Simulation summary

ωB97M-V/SMD//B3LYP-D4 gives the breaking of the Si-N bond in a cluster model of SiCN, SiF3-NHCH3, on reaction with OH⁻ in the aqueous phase (extra explicit H2O: 3, etchant: 1 M, path: second alternative to the lowest found, mechanism: associative) (remark: this method missed its lab check; ωB97M-V's Si-N barriers are far below those from measured etch rates) a maximum Gibbs energy rise from the reactants or any minimum to a later transition state at 25 °C of 41.4 kJ mol⁻¹.
LC-ωPBE-D3(BJ)/SMD//B3LYP-D4 predicts that HF2⁻ attack on cluster-modeled low-k organosilicate (Si(CH3)(OH)2-OSiH3) in water with Si-O bond rupture (6 additional explicit water molecules, 1 M etchant, associative mechanism) (remark: this method missed its lab check) has a maximum Gibbs energy rise from the reactants or any minimum to a later transition state at 25 °C of 63.4 kJ mol⁻¹ and a common logarithm of the transition-state theory (TST) rate per bond per second in 1 molar etchant at 25 °C of 1.7.
ωB97M-V/SMD//B3LYP-D4 gives the Ge(GeH3)2(OH)-H + HO2⁻ reaction (aqueous Ge–H oxidation, Ge cluster model) (3 addl. explicit H2O, 1 M etchant, alt. path (not lowest found), stepwise oxidation) (remark: this method missed its lab check; rough, as a constrained structure stands in for a saddle; probably too high, as this functional overestimates saddles with a long O-O bond; ωB97M-V's barriers for Ge and SiGe are far above those from measured etch rates) a maximum Gibbs energy rise from the reactants or any minimum to a later transition state at 25 °C of 121.8 kJ mol⁻¹.
DLPNO-CCSD(T)/CBS//B3LYP-D4 plus ωB97M-V/SMD solvation predicts that the reaction of HF with In(OH)2(H2O)–AsH2 (model compound for InAs) that cleaves the In–As linkage in aqueous solution (no further explicit waters, etchant at 1 mol/L, an alternative to the lowest path found, a path on which the metal first binds the new group) (remark: this method missed its lab check; the metal has fewer neighbors than in many solids, so may react far more easily than its film; the metal may hold too few waters; ωB97M-V's barriers on metals are below measured ones) has a maximum Gibbs energy rise from the reactants or any minimum to a later transition state at 25 °C of 125.2 kJ mol⁻¹.